At the rev-vdW-DF2 level, As at one Ti site 0.2 Å deep in the TiN(100) slab (As moves off-site on relaxation) (remark: run without spin, though it may be magnetic) shows a d$_{min}$(As–Ti) of 2.49 angstrom.